Simulation summary

We ran DFT (r2SCAN) on Mn2FeInN [P4/mmm] and found that its atomic volume is 13 Å^3/atom. We ran DFT (r2SCAN) on KPu(AsO4)2 [C2/m] and found that its atomic volume is 19 Å^3/atom. When KMn5Br12 [C2/m] is calculated with r2SCAN+U+rVV10, the atomic volume is 28 Å^3/atom. When Rb2AgScI6 [Fm-3m] is calculated with r2SCAN+rVV10, the atomic volume is 40 Å^3/atom. We ran r2SCAN+rVV10 on C20H20Br2CuN4O4 [P-1] and found that its atomic volume is 10 Å^3/atom. When In3GaSn3 [P-1] is calculated with DFT (r2SCAN), the atomic volume is 26 Å^3/atom. We ran r2SCAN+rVV10 on LaGaSe2 [C2] and found that its atomic volume is 25 Å^3/atom. When NaLiWCl6 [P-31c] is calculated with r2SCAN+U, the atomic volume is 24 Å^3/atom.